Cs2MgI4 [I4/mmm] was studied in PET-MAD-S 1.6 (machine-learned potential) (remark: without LO-TO splitting), where its highest optical phonon frequency at Γ equals 177 cm^-1.
Within r²SCAN, In2SnSTe2 [P3m1] (remark: without LO-TO splitting) is found to have a highest optical phonon frequency at Γ of 172 cm^-1.
LuAgOS [Cmme] was studied in HSE06 (remark: without LO-TO splitting), where its highest optical phonon frequency at Γ equals 539 cm^-1.
Within HSE06, ScNbCo4 [F-43m] ((110)-plane biaxial strain: +1%) (remark: without LO-TO splitting) is found to have a highest optical phonon frequency at Γ of 342 cm^-1.
Within PBEsol, In3Al3Sb2As4 [P3m1] (remark: without LO-TO splitting) is found to have a highest optical phonon frequency at Γ of 361 cm^-1.
NbWCuAl3 [R3m] was studied in PET-OMAD-S (machine-learned potential) (remark: without LO-TO splitting), where its highest optical phonon frequency at Γ equals 555 cm^-1.
Within r²SCAN, Tl3NbO4 [Imm2] (remark: without LO-TO splitting) is found to have a highest optical phonon frequency at Γ of 825 cm^-1.
anti-CdCl2-type diyttrium carbide was studied in PET-OMat-S (machine-learned potential) (remark: without LO-TO splitting), where its highest optical phonon frequency at Γ equals 375 cm^-1.
Within AM05, palladium ditelluride [P-3m1] (-1.5% uniaxial strain parallel to [0001]) (remark: doubtful: the differences between the cells may be largely numerical noise or rounding; without LO-TO splitting) is found to have a highest optical phonon frequency at Γ of 177 cm^-1.
Y2N [R-3m] was studied in HSE06 (remark: without LO-TO splitting), where its highest optical phonon frequency at Γ equals 382 cm^-1.
MoO3 [P63] was studied in HSE06 (remark: without LO-TO splitting), where its highest optical phonon frequency at Γ equals 1027 cm^-1. Measurements on MoO3 (Pnma) find a highest zone-centre phonon of 1000 cm⁻¹ (298 K, b_u Mo-O1 stretch, infrared spectroscopy).
Within LDA, WAl [P4/nmm] (using the WSi cell parameters) (remark: without LO-TO splitting) is found to have a highest optical phonon frequency at Γ of 425 cm^-1.
MnP-type nickel germanide (uniaxial strain ∥ [001]: +2%, transverse dimensions constant) was studied in HSE06 (remark: without LO-TO splitting), where its highest optical phonon frequency at Γ equals 268 cm^-1.
Pd3AgCu2 [P-3m1] (+1.2% shear, axes [11-20] and [0001]) was studied in PBEsol (remark: without LO-TO splitting), where its highest optical phonon frequency at Γ equals 253 cm^-1.
HgGaAlSeTe3 [P1] was studied in r²SCAN (remark: without LO-TO splitting), where its highest optical phonon frequency at Γ equals 342 cm^-1.
Within r²SCAN, Sc2RhNi [P4/mmm] (remark: without LO-TO splitting) is found to have a highest optical phonon frequency at Γ of 310 cm^-1.